Al₂Pt (space group Fm-3m), phosphorus trapped by the platinum vacancy, P coordinated by 8 Al by DFT (r2SCAN) => shortest phosphorus-aluminum distance 2.61 Å, P–vacancy distance (vacancy on the nearest ideal Pt site) 0.00 Å